Computed values

According to r²SCAN+rVV10, the reaction HF(g) → F(surface) + 1/2 H2(g) on F adsorbed on clean Mo(100), coverage 30.3 nm⁻² (A = 0.79 nm² per surface cell) (remark: this method missed its lab check; a rebuilt layer, which a real surface needn't reach; its electronic state is in doubt; r2SCAN+rVV10's magnetism here may be an artefact) has a mean reaction energy (from zero up to this coverage) of -0.95 eV.
According to DFT-r2SCAN, a Zn atom (bonded to 4 O; 3.82 Å from the defect) at an O vacancy (charge +2; the missing O was bonded to 2 In and 1 Ga; nearest metals Ga at 1.9 Å, In at 2.4 Å, In at 2.6 Å, Ga at 3.5 Å and Ga at 3.5 Å) in a-InGaZnO₄ cooled at a rate of 270 × 10¹² K/s (remark: such values missed their lab check; a learned potential made the glass) has a quadrupole coupling C_Q of ⁶⁷Zn of -21.3 MHz and a field-gradient asymmetry η of 0.64.
At the HSE06 on r²SCAN geometries level, InGaZnO₄ (space group R3m) doped with 1.4×10²¹ cm⁻³ Ce on 11.1% of the Ga sites (non-SOC calculation, crystal with distinct Ga and Zn layers, ordered array of charge-neutral dopants, undoped lattice constants from r2SCAN) (remark: not checked against measurements) shows a calculated band gap of the undoped host of 2.995 eV and a calculated gap between the doped cell's filled and empty bands (at the sampled k-points) of 0.203 eV.
At the ωB97X-D3(BJ) level, gaseous MeSO3H (name: methanesulfonic acid) shows a Hirshfeld charge on the CH3 group of 0.11 e, a Hirshfeld charge on the S atom of 0.52 e, a Hirshfeld charge on the OH group of 0.00 e and a Hirshfeld charge on each O atom that bears no H of -0.33 e.
At the DFT-HSE06 level, the Ga_Si-Pt_Si complex in diamond cubic Si (spin magnetic moments of 1 and 0 μB in charge states 0 and -1, respectively) (remark: the spin is unsure; such barriers missed their lab check, and real ones can be far lower) shows a Marcus capture barrier (electron capture at charge 0) of 0.07 eV and a Marcus capture barrier (hole capture at charge -1) of 0.45 eV.
According to r²SCAN molecular dynamics, one impact of a neutral 8 eV He atom on bare W(100) surface (incident along the normal, on a line that passes 0.42 Å from W at the top and 1.76 Å from W 1.5 Å below the top, slab at 0 K) (remark: not checked against measurements; one trajectory, not a mean) has a number of the slab's bonds left broken of 0.00.
At the harmonic transition-state theory on r²SCAN+rVV10//rev-vdW-DF2 level, the reaction Rh(EtCp)(CO)2* → Rh(EtCp)(CO)* + CO* on Rh(111) (remark: the same calculation in rev-vdW-DF2 missed its lab check on barriers; it probably has a faster way to split; the slab's lower magnetic state isn't used) shows a log10 of the forward rate constant in s⁻¹ (200 °C) of 12.8, a log10 of the forward rate constant in s⁻¹ (300 °C) of 12.8, a log10 of the forward rate constant in s⁻¹ (400 °C) of 12.8, a log10 of the backward rate constant in s⁻¹ (300 °C, per site at unit coverages) of 7.4 and a log10 of the reaction probability per collision from the gas (300 °C) of 0.0.
According to rev-vdW-DF2//r²SCAN+rVV10, the ligand transfer F* + SiCl4 → Cl* + SiFCl3, which hands Cl to a top Sn atom (originally bonded to 6 F) on SnF₄(001) slab (A = 1.65 nm² per surface cell) (remark: not checked against measurements) has an adsorption energy before reaction (negative if bound) of -0.23 eV, a reaction energy (from the separated reactants to the separated products) of -0.81 eV, a reaction energy (from the separated reactants to the adsorbed products, before desorption) of -1.11 eV and a desorption energy of the gaseous product of 0.30 eV.
According to r²SCAN on HSE06 geometries, Y_Ti in anatase TiO₂ (charge +1, spin 1, about D2d symmetry, nucleus: O with 2 Ti at 2.13 to 2.14 Å and 1 Y at 2.33 Å, with the most spin, mean of 2 alike) (remark: a lower, rearranged state exists) has a quadrupole coupling eQVzz/h of ¹⁷O of -13.7 MHz and a net spin on the atom (in its Voronoi cell) of 0.842 electrons.
According to ωB97M-V//r²SCAN+rVV10, the reaction O-H* + MoO2Br2 → O-MoOBr2(OH)* on a-HfO₂ with a surface OH coverage of 6.7 per nm² (slab cell with a surface area of 1.19 nm²) (remark: not checked against measurements; one patch of a glass that a learned potential made) has a reaction energy (from the separated reactants to the adsorbed products) of -1.61 eV.
At the ωB97M-V//PBE0-D3(BJ) level, the gas-phase reaction In(NEt2) → InH + EtN=CHMe (remark: not checked against measurements; the saddle lies below the separated products) shows an activation enthalpy at 298 K (one step) of 118.9 kJ/mol, a Gibbs energy of activation at 298 K and 1 bar (one step) of 115 kJ/mol, a Gibbs energy of activation at 500 K and 1 bar (one step) of 113 kJ/mol and a Gibbs energy of activation at 700 K and 1 bar (one step) of 110 kJ/mol.
At the DFT-r2SCAN level, tungsten on the gallium site near the interface of a-HfO₂ on a-InGa₃Zn₂O₈ (at a depth of 4.0 Å in amorphous InGa₃Zn₂O₈ from interface 1) (remark: one site in one model; shallow levels aren't counted; includes a wider rearrangement of the stack) shows a stable charge across the gap of amorphous InGa3Zn2O8 of 3 e.
According to DFT-r2SCAN, Te on O's site in β-Ga2O3 [C2/m] (on the O site with 3 Ga neighbours at a mean 1.91 Å, net spin 0 μB at charge +4 and 1 μB at charge +3) (remark: the same atoms are lower as another defect; one charge is never the lowest (negative U); this method missed its lab check) has a transition level above valence band (+4/+3) of 0.97 eV and a transition level below conduction band (+4/+3) of 2.05 eV.
At the r²SCAN+rVV10 level, one Ti atom on free-standing monolayer 1H-WS2 with a vacancy of one W and three of its S neighbours (cut from the upper face) (where it lands from above, in a periodic sheet of 77 atoms) shows a highest filled level relative to the vacuum (on the atom's side) of -5.81 eV and a lowest empty level relative to the vacuum (on the atom's side) of -5.37 eV.
According to DFT-HSE06, the F_O-V_O complex in corundum (Al₂O₃) (charge 0, spin 1/2, about C1 symmetry, nucleus: O with 4 Al at 1.85 to 1.97 Å, 3.37 Å from the atom with the most spin) has a net p spin on the atom (in its PAW sphere) of 0.012 electrons.
According to HSE06-D3//r²SCAN+rVV10, atomic F on the GaN(0001) surface with its top Ga atoms 75% NH₂-capped and 25% NH₃-capped (adsorbate loading of 0.95 per nm²) (remark: not checked against measurements; the slab has an unscreened polarization field; at best metastable, as a reacted form is lower in r2SCAN+rVV10) has an adsorption energy (negative if bound) of -1.82 eV and an adsorption energy (against half a free F2 molecule) of -1.05 eV.
At the transition-state theory on optB88-vdW//r²SCAN+rVV10 level, MoO2Cl2 adsorbed on a full inhibitor layer of butanethiol (bound by BuSH → C4H9S* + ½ H2; 5.7 per nm²) on bare Ru(0001) surface (slab cell with a surface area of 1.57 nm²) (remark: not checked against measurements; it binds more strongly between the inhibitors; rates may be too high at low temperature; with estimated vibrations) shows a Arrhenius activation energy of molecular desorption (400 °C) of 0.61 eV, a log10 of the rate constant of molecular desorption in s⁻¹ (250 °C) of 10.5, a log10 of the rate constant of molecular desorption in s⁻¹ (400 °C) of 11.9 and a log10 of the rate constant of molecular desorption in s⁻¹ (550 °C) of 12.7.
At the DFT-HSE06 level, polar orthorhombic (Pca21) ZrO2 with Sc on 3.12% of the cation sites and Nb on 3.12% of the cation sites (stress-free, one quasi-random Zr30ScNbO64 cell) shows a mean static permittivity (at fixed strain) of 25.3, a static permittivity along the long axis a (at fixed strain) of 21.3, a static permittivity along b (at fixed strain) of 27.3 and a static permittivity along the polar axis c (at fixed strain) of 27.2.
According to ωB97M-V//r²SCAN+rVV10, MeSH adsorbed on bare Ge(100), with buckled dimers (p(2×2)) (molecular adsorbate, areal density 0.78 nm⁻²) (remark: the same calculation in r2SCAN+rVV10 missed its lab check) has an adsorption energy (negative if bound) of -1.09 eV.
According to DFT-PBEsol, Al_Si in WSi₂ [#139] (remark: not checked against measurements) has a formation energy relative to that of Al's most stable site (extreme W-rich limit, where a native defect costs no energy) of 0.00 eV, a formation energy relative to that of Al's most stable site (extreme Si-rich limit, where a native defect costs no energy) of 0.91 eV and a formation energy relative to that of Al's most stable site (chemical potentials midway between their two extremes) of 0.00 eV.
At the DD-PBE0 on HSE06 geometries level, B on C's site in 3C-SiC [F-43m] (3C polytype, charge 0, spin 1/2, about C1 symmetry, nucleus: C with 4 Si at 1.88 to 1.90 Å, 3.14 Å from the atom with the most spin) shows an isotropic ¹³C hyperfine coupling a of 8.72 MHz, an axial ¹³C hyperfine coupling b (A∥ = a + 2b) of 5.63 MHz and a net spin on the atom (in its Voronoi cell) of 0.050 electrons.
At the rev-vdW-DF2 with HSE06 band edges level, Cd_Al in CuAu-ordered AlGaAs₂ [#115] (ordered alloy, elemental reference states for all atomic chemical potentials) (remark: not checked against measurements) shows a formation energy with Fermi level in mid gap of 1.29 eV and a most stable charge with Fermi level in mid gap of -1 e.
According to ωB97M-V//ωB97X-D3(BJ), gaseous ZnMeBr (name: bromo(methyl)zinc) has a Zn 4s share of the extra electron's orbital in the relaxed anion of 47 %, a C 2p share of the extra electron's orbital in the relaxed anion of 13 %, a Br 4p share of the extra electron's orbital in the relaxed anion of 8 %, a C 2s share of the extra electron's orbital in the relaxed anion of 5 %, a share of the extra electron's orbital in the relaxed anion that lies outside the free atoms' occupied shells of 26 % and a root-mean-square radius of the extra electron's orbital in the relaxed anion of 2.3 Å.
At the HSE06 ΔSCF on r²SCAN geometries level, a Zn atom (with a share of the trapped electrons; neighbours O at 1.96, 2.01 and 2.21 Å; nearest metal Ga at 2.38 Å; 1.82 Å from the defect) at an O vacancy holding one H (charge -1; as H on metal; the missing O was bonded to 2 Ga and 2 Zn; nearest metals Ga at 1.3 Å, Zn at 1.8 Å, Zn at 2.1 Å, Zn at 3.2 Å and Zn at 3.4 Å) in a-Ga-Zn-O (cation ratio Ga:Zn = 1:1) (remark: not checked against measurements; a learned potential made the glass; metals trap two of the electrons, and in HSE06 such forms are almost never as stable as charge +1; without the cell's charged background, about 0.2 eV higher per unit of positive charge) shows a core-level Zn 2p binding-energy shift (relative to its element's mean in the defect-free film) of -0.55 eV.
According to binary-encounter-Bethe (BEB) theory on Hartree-Fock orbitals with an ωB97M-V threshold, gaseous RuO2H2 (name: dihydridodioxoruthenium) (remark: not checked against measurements; its ionization threshold is unsure; Hartree-Fock's electronic state may differ from DFT's) has an electron-impact ionization rate coefficient (Maxwellian electrons, kT = 2 eV) of 6.2e-17 m³/s, an electron-impact ionization rate coefficient (Maxwellian electrons, kT = 3 eV) of 7.1e-16 m³/s, an electron-impact ionization rate coefficient (Maxwellian electrons, kT = 5 eV) of 6.2e-15 m³/s and an electron-impact ionization rate coefficient (Maxwellian electrons, kT = 10 eV) of 4e-14 m³/s.
At the r²SCAN + a Boltzmann size-effect model level, Pd2In3 [P-3m1] ((10-10) top surface, current along [-12-10], single crystal with fully diffuse surfaces) (remark: not checked against measurements; its bulk resistivity comes from a calculation that missed its lab check) shows a thin-film resistivity at 295 K (5 nm thick) of 22.3 μΩ cm, a thin-film resistivity at 295 K (10 nm thick) of 15.3 μΩ cm and a thin-film resistivity at 295 K (20 nm thick) of 11.4 μΩ cm.
According to RPBE//rev-vdW-DF2, the reaction Ru(CH3NC(CH3)NCH2)(Me-amd)(CO)2* → Ru(Me-amd)(CO)2* + CH3NC(CH3)NCH2* on Ru/Si-terminated CsCl-type RuSi(110) (Me-amd: N,N'-dimethylacetamidinate) has an activation barrier from the adsorbed reactant of 0.91 eV.
At the scalar-relativistic r²SCAN level, an isolated K⁰–Rb⁰ atom pair (lowest-energy electronic state found) shows an energy of the next electron configuration found above the lowest (0.35 Å apart) of 0.98 eV, an energy of the next electron configuration found above the lowest (0.9 Å apart) of 0.25 eV, an energy of the next electron configuration found above the lowest (1 Å apart) of 0.40 eV, an energy of the next electron configuration found above the lowest (1.1 Å apart) of 0.08 eV, an energy of the next electron configuration found above the lowest (1.2 Å apart) of 0.25 eV and an energy of the next electron configuration found above the lowest (1.3 Å apart) of 0.65 eV.
At the optB88-vdW//r²SCAN+rVV10 level, bis(cyclopentadienyl)ruthenium adsorbed on a full inhibitor layer of bis(dimethylamino)dimethylsilane (bound by SiMe2(NMe2)2 → SiC4H12N* + C2H6N*; 1.1 per nm²) on bare TiN(100) (1.78 nm² cell) (remark: not checked against measurements; its electronic state is in doubt) shows a molecular adsorption energy (negative if bound) of -0.73 eV.
According to DFT-r2SCAN, Ni solute atom in the Σ9 (221)/[11̄0] symmetric tilt GB of face-centred cubic Ag (one solute per 0.76 nm² of GB, occupying the Ag site that is most compressed) (remark: this method missed its lab check) has a segregation energy from a substitutional site in bulk Ag (negative if bound) of -0.01 eV.
At the PBE0-D3(BJ)/SMD//B3LYP-D4 level, OH⁻-mediated Si–Ge bond scission in the SiGe model cluster SiH(GeH₃)F-GeH₃ in water (3 additional explicit H₂O, etchant at 1 mol L⁻¹, associative reaction path) (remark: this method missed its lab check; rough, as its top isn't a saddle; ωB97M-V's barriers for Ge and SiGe are far above those from measured etch rates) shows a Gibbs energy barrier at 25 °C (largest rise from the reactants or any minimum reached first) of 41.1 kJ/mol and a log10 of the Eyring rate per bond in s⁻¹ (25 °C, 1 mol/L of etchant) of 5.6.
At the r²SCAN+rVV10 level, polar o-HfO₂ co-doped on the cation sublattice with Y (12.5%) and Nb (12.5%) (zero external stress, one Hf₂₄Y₄Nb₄O₆₄ SQS supercell, one domain, index 1 for the long axis and 3 for the polar axis, pointing along P relative to fluorite) (remark: not checked against measurements) shows a piezoelectric constant d33 of -2.6 pm/V, a piezoelectric constant d31 of -4.1 pm/V, a piezoelectric constant d32 of -2.1 pm/V, a piezoelectric constant d15 of -3.3 pm/V, a piezoelectric constant d24 of 8.5 pm/V and a piezoelectric constant d33,f of a clamped film (along c) of -4.41 pm/V.